O_i at the asymmetric Σ27 GB of fcc Ir, (1 -4 1)/(-11 -4 5), θ = 35.4°, ML-potential energy ranking 64 of 123 (1 = lowest energy), solute loading 1.06 atoms per nm² by r2SCAN => d_min(O-Ir) 1.97 Å, Q_Bader of solute O -0.93 e, V_Voronoi(O solute) 11.0 Å3